First-principles data

Task: estimate the transition-state theory on r2SCAN+rVV10 result for the reaction Si-N + NH3 → Si-NH2 + H-N of one molecule with one Si-N bond in a-SiCN:H with 39 at.% H (modeled as Si36N22C28H54) (one typical scissile bond (1.72 Å), attack at Si bearing 3 N and 1 C, leaving-group N attached to 1 H and 2 Si at 118° and 128° to the scissile bond) (remark: not checked against measurements; the glass is a bond-switching model; other bonds change too; the highest of 2 saddles; rough, as the saddle's unstable mode wasn't resolved; no tunnelling or back reaction).
Answer: log₁₀ A (pre-exponential factor A in s⁻¹, with zero-point correction, 25 °C) 11.6, log10 rate coefficient (s⁻¹, molecule already at the bond, 400 °C) -8.4, lg r at 400 °C (reaction frequency r per bond in s⁻¹, gas uptake equilibrated at 1 bar) -18.5, log₁₀ A (pre-exponential factor A in s⁻¹, with zero-point correction, 400 °C) 11.4, log10 rate coefficient (s⁻¹, molecule already at the bond, 900 °C) -0.1 and lg r at 900 °C (reaction frequency r per bond in s⁻¹, gas uptake equilibrated at 1 bar) -8.8